DFT results

Within PBE, Ta2NbCN2 in Amm2 is found to have an E_form of -0.90 eV/atom.
Within optB88-vdW, rocksalt indium mononitride is found to have an E_form of 0.02 eV/atom. As measured, InN (P63mc) has a formation enthalpy of -4.2 kcal/mol (298 K).
Within PBE, ordered Na0.25Li0.75Ta0.5Nb0.5O3 in Cm is found to have an E_form of -2.52 eV/atom.
Sc2O3 (scandium sesquioxide) in C2/m was studied in PW91 (remark: doubtful: it includes the strain energy of another functional's geometry), where its E_form equals -3.57 eV/atom. As measured, Sc2O3 (Ia-3) has a formation enthalpy of -1909.9 kJ/mol, or -3.959 eV/atom (298 K).
A nanosheet of VPt3Se8 in P-3m1 (1L) was studied in LDA (remark: doubtful: it includes the strain energy of another functional's geometry), where its E_form equals -0.25 eV/atom.
Within LAK, ordered In0.5Al0.5Sb0.5As0.5 in Pmn2_1 (remark: doubtful: it includes the strain energy of another functional's geometry) is found to have an E_form of -0.35 eV/atom.
Co3RuSi8 in Pm-3m was studied in PET-OMat-S (machine-learned potential), where its E_form equals -0.39 eV/atom.
In2GaP2As in Imm2 was studied in PBE+D3(BJ) (remark: doubtful: it includes the strain energy of another functional's geometry), where its E_form equals -0.20 eV/atom.